Computed values

Compound; Symmetry; Case; Method; Result
GaZn3RbS5; P222_1; P_S defect; the study of a defect (r2SCAN, against HSE06's band edges, with one trapped carrier's self-interaction removed); "E_peak of the acceptor emission 1.42 eV; formation energy of the defect with the Fermi level at mid-gap, under growth conditions that favour it 0.32 eV"
BaGeSi3O9; P-6c2; N_O defect; the study of a defect (r2SCAN, against HSE06's band edges); "E_peak of the acceptor emission 2.24 eV; formation energy of the defect with the Fermi level at mid-gap, under growth conditions that favour it 2.55 eV"
La3WO6Cl3; P63/m; N on O's site; the study of a defect (r2SCAN, against HSE06's band edges); "E_peak of the acceptor emission 1.45 eV; classical capture barrier height in the configuration coordinate diagram 0.41 eV"
La2W2O9; P21/c; N on O's site; the study of a defect (r2SCAN, against HSE06's band edges); "E_peak of the acceptor emission 2.08 eV; classical capture barrier height in the configuration coordinate diagram 0.92 eV"